Calculated properties

Compound	Space group	Case	experiment	Method	Theoretical band-gap energy [eV]
Ba4Ga3Pb	Pmm2	-	-	MS-B86bl	0.0
Y4Rh2Co2BC	I4/mmm	-1.5% uniaxial strain along [001], other dimensions held	-	HSE06	0.0
Pt2PbGe2	P63/mmc	-	-	r2SCAN+SOC	0.0
Ga2AlN2P	Imm2	+1% biaxial strain in the (010) plane, other dimensions held	-	r2SCAN	0.5
Cd4IrAuIn2	P-6m2	-	-	HSE06	0.0
beta-Pt2Si	-	+3.38% shear strain between [0001] and [1-100]	-	LAK	0.0
TiPtNiCd	I-4m2	on the lattice of TiPtNiZn	-	PBEsol	0.0
InAl3As2Sb2	P3m1	-	-	PBEsol	0.0
Mn3Co4Si	I4/mmm	-	-	PBEsol	0.0
CaV2O6	C2/m	-1.5% uniaxial strain along [010], other dimensions held	-	revTPSS	2.9
Sn2Pb2HgSe5	Cm	-	-	SCAN+rVV10	0.0
Ca2Sn4Se3S3	P2/m	-	-	PBEsol	0.2
LiLa2AuO2Se2	P-4m2	-	-	GW (G0W0 from HSE06)	2.6
InAl4N2P3	R3m	-	-	r2SCAN	0.2
BaAl2S4	I422	-	BaAl2S4 (cubic, Pa-3): band gap 4.1 eV	PBEsol	3.8
In5P2BiSb2	R3m	-	-	HSE06	0.0